crystal	symmetry	theory	ΔEf [eV/atom]
MnNi12Ge3	P4/mmm	r²SCAN	-0.22